DFT results

decomposition of SiH₃N(CH₃)₂* to N(CH₃)₂* + SiH₃* on t-MoSi₂(112) with Si termination and a precoverage of 6.5 Br/nm², surface cell area 1.24 nm²; rev-vdW-DF2 (remark: the layer has a lower arrangement that the search missed; the barrier may be too high, as the path starts above the reactants' lowest state; the surface itself rearranges); N-Si bond length in the transition state (breaking bond) 2.35 Å; TS imaginary mode frequency with a frozen slab (absolute value) 188 1/cm; transition-state net Bader charge of the adsorbate -0.42 e; change in forward activation energy on including zero-point energy -0.07 eV